Calculated properties

Crystal, Space group, Case, Functional, Remark, Result
ScGe2, "Cmcm, orthorhombic", -, r2SCAN, not checked against measurements, "ħ²ω_p² (Drude, E ∥ a) 31.5 eV²; b-axis Drude plasma energy squared 18.4 eV²; (ħω_p,c)² 43.8 eV²"
interstitial F in amorphous In-Zn oxide (In:Zn = 2:1), -, "at a site where it rests at charge -1 as a fluoride ion, with F bonded to Zn at 2.01 Å, Zn at 2.08 Å, Zn at 2.29 Å, Fermi level at the conduction band minimum, against ½F2", HISS, a learned potential made the glass; not checked against measurements; one site in one model, energy required to form the defect in charge state -1 -3.37 eV
"NiSi(010) (clean surface, Pnma indexing, b = shortest axis)", -, "surface Ni atom (bonded to 6 Si, and to Co of the adsorbate; 1.4 Å below the adsorbate-free surface's top heavy atom) beside intact adsorbed CoCp(CO)2, adsorbed at an areal density of 0.89/nm²", r2SCAN ΔSCF on r2SCAN+rVV10 geometries, "its lab check passed, but had no case like this; the thin slab distorts; the surface is metastable, as it has a lower form; partly dissociated, with a bond stretched by over 18%; a bond of the surface opens", XPS chemical shift of Ni 2p3/2 from the substrate component -0.28 eV; initial-state contribution to the Ni 2p3/2 core-level shift relative to the substrate peak -0.22 eV; final-state contribution to the Ni 2p3/2 core-level shift relative to the substrate peak -0.06 eV
Bi_W point defect in suspended monolayer 2H-WSe2, -, -, HSE06, -, highest accessible stable charge state q 1 e; lowest stable charge state -1 e
a-MoO3 with 4.1 OH/nm² (Mo native oxide model), -, "MoO2Cl2 adsorbed on a full inhibitor layer of aniline (bound by aniline + OH* → C6H6N* + H2O; 2.7 per nm²), 1.46 nm² supercell", transition-state theory on r2SCAN+rVV10, not checked against measurements; one patch of a glass that a learned potential made; with estimated vibrations, "activation energy of non-dissociative desorption at 400 °C (Arrhenius) 0.81 eV; log₁₀ of the Arrhenius prefactor for desorption of the intact molecule, in s⁻¹, at 400 °C 18.1; common logarithm of k_des in s⁻¹ for the molecularly adsorbed species leaving intact at 250 °C 10.3; common logarithm of k_des in s⁻¹ for the molecularly adsorbed species leaving intact at 400 °C 12.0; common logarithm of k_des in s⁻¹ for the molecularly adsorbed species leaving intact at 550 °C 13.1"
"CHCC(a) → CH(a) + C2(a), CoAl(110), Al/Co termination", -, -, harmonic transition-state theory on rev-vdW-DF2, "this method missed its lab check on barriers; the program warned about an electronic state; the barrier may be too low, as DFT didn't follow the whole path", "lg(k_rev/s⁻¹) at 300 °C, site-normalised, unit coverages 5.3"
aqueous half-reaction [VO2F2]⁻ + H2O + H⁺ + e⁻ ⇌ [VOF2(OH)(H2O)]⁻, -, -, PBE0-D3(BJ)/SMD//B3LYP-D4 with 12 explicit outer waters, the method's mean absolute error on like measurements is 0.19 V, standard-state reduction potential referenced to SHE 0.94 V
fcc Rh Σ3(112)[1-10] symmetrical tilt grain boundary with N solute, -, solute concentration at the boundary of 1 atom/0.71 nm², r2SCAN, this method missed its lab check, "lowest segregation energy, referenced to an interstitial site in bulk Rh (negative values favour segregation) -0.79 eV"
the aqueous equilibrium [Ce(H2O)8]³⁺ + C2H4NO2⁻ ⇌ [Ce(C2H4NO2)(H2O)7]²⁺ + H2O, -, "ligand, in any protonation state: glycinate", ωB97M-V/SMD//B3LYP-D4 with no outer waters, this method missed its lab check; the method's mean absolute error on like measurements is 8.1 log units, log10 of the stability constant at 25 °C 8.0; standard molar Gibbs energy of reaction at 25 °C -45.9 kJ mol⁻¹
diffusion of the Si vacancy in bulk fluorite CoSi2, -, -, RPBE, not checked against measurements, migration energy 1.64 eV
polar orthorhombic (Pca21) ZrO2 with Mg on 9.38% of the cation sites and compensating vacancies on 4.69% of the O sites, -, "stress-free, one quasi-random Zr29Mg3O61 cell, uniform polarization reversal with oxygen crossing the cation planes, through Pbcm", r2SCAN+rVV10, this method missed its lab check; a more distorted form of the stress-free polar phase is lower; real films switch at far lower fields, "intrinsic coercive field for forward switching, from the steepest slope of the energy path 16.2 MV/cm; intrinsic coercive field from the maximum slope of the switching path, backward 11.7 MV/cm"
tetragonal Hf0.5Zr0.5O2 in P42/nmc with La at 6.25% and Ge at 3.12% of the cation sites and O vacancies at 1.56% of the O sites for charge neutrality, -, "σ = 0, single SQS configuration, Zr15Hf14La2GeO63", r2SCAN+rVV10, -, calculated density 8.014 g cm⁻³; effective polar-mode frequency 218 cm^-1